| formula | space group | method | plasma frequency ω_p [eV] | r.m.s. Fermi speed [×10⁵ m/s] | ρλ [×10⁻¹⁶ Ω m²] | ħω_p,min [eV] | ω_p,max [eV] | ρλ product along the best axis [×10⁻¹⁶ Ω m²] |
|---|---|---|---|---|---|---|---|---|
| Y-Cu-Zn compound YCu2Zn | Pnma | r2SCAN | 4.21 | 5.01 | 14.8 | 2.56 | 5.11 | 10.2 |
| SmPt3B | P4mm | r2SCAN | 3.90 | 8.52 | 28.2 | 3.80 | 4.11 | 24.7 |
| Zr3Cu4Zn4 | Immm | r2SCAN | 4.25 | 4.33 | 13.1 | 2.37 | 6.05 | 6.91 |
| strontium tin germanide (Sr8Sn2Ge) | C2/m | r2SCAN | 1.39 | 2.97 | 82.5 | 1.26 | 1.55 | 66.8 |
| La-Rh-Sn compound LaRh2Sn4 | Pnma | r2SCAN | 2.74 | 4.41 | 31.5 | 1.49 | 4.00 | 15.9 |
| Y10Ge3As3 | P-62m | r2SCAN | 2.06 | 2.71 | 33.5 | 1.93 | 2.28 | 29.3 |
| titanium niobium boride (Ti4NbB6) | Cmmm | r2SCAN | 3.71 | 3.51 | 13.6 | 2.65 | 4.97 | 7.81 |
| Ca-Cu-Al compound Ca3Cu2Al2 | Pbcm | r2SCAN | 2.08 | 2.82 | 34.5 | 1.63 | 2.66 | 23.2 |
| strontium gold silicide (SrAu3Si2) | C2/m | r2SCAN | 4.16 | 5.95 | 18.4 | 2.83 | 5.27 | 12.5 |
| LaMn2PN | Cmcm | r2SCAN | 1.97 | 2.27 | 30.6 | 1.14 | 2.40 | 21.7 |
| Ba-Cu-Au compound Ba2CuAu | Pmc21 | r2SCAN | 2.40 | 3.39 | 31.4 | 2.21 | 2.60 | 28.0 |
| Sc-Rh-Ga compound ScRh2Ga3 | Cmcm | r2SCAN | 4.33 | 5.63 | 15.5 | 3.47 | 4.97 | 12.4 |
| HoZn2 | Imma | r2SCAN | 4.26 | 5.22 | 15.0 | 3.73 | 4.92 | 12.7 |
| strontium gold arsenide (SrAu4As2) | P42/mnm | r2SCAN | 3.72 | 6.15 | 23.4 | 3.09 | 4.73 | 14.7 |
| lithium barium copper antimonide (LiBa2Cu3Sb4) | P-4m2 | r2SCAN | 4.35 | 7.15 | 20.2 | 2.11 | 5.12 | 15.1 |
| sodium cerium tin sulfide (Na4Ce3SnS8) | R-3m | r2SCAN | 0.27 | 0.21 | 277 | 0.13 | 0.32 | 195 |